{"formula": "Br1 O1 Tl3", "sg": "P6₃/mmc", "xc": "r2SCAN with spin-orbit coupling", "bandgap computed using r2SCAN with SOC [eV]": 1.34}
{"formula": "Fe1 P4", "sg": "C2/c", "xc": "r²SCAN", "static dielectric constant κ": 19.4}
{"formula": "Ag1 Ba4 P1 Pb1", "sg": "I2₁2₁2₁", "xc": "r²SCAN", "density [g/cc]": 5.44, "energy above the lowest-energy combination of other phases [meV/atom]": 96, "energy of cohesion [eV per atom]": 3.19}
{"formula": "Bi2 C4 O6", "sg": "C2/m", "xc": "r2SCAN+rVV10", "static dielectric constant κ": 32.3}
{"formula": "ordered HgTe₀.₇₅Se₀.₂₅", "sg": "P-43m", "xc": "r2SCAN+rVV10", "density [g/cc]": 7.88, "energy above the lowest-energy combination of other phases [meV/atom]": 15, "energy of cohesion [eV per atom]": 1.82, "electronic density of states at the Fermi level N(E_F) [per eV per atom]": 0.01}
{"formula": "Pb2(BO3)I", "sg": "P321", "xc": "HSE06", "calculated energy band gap [eV]": 3.90}
{"formula": "RbNi2P2", "sg": "I4/mmm", "xc": "r²SCAN", "heat of formation [eV per atom]": -0.56}
{"formula": "Ge1 O3 Ti1", "sg": "R-3", "xc": "HSE06", "calculated smallest direct gap [eV]": 2.54}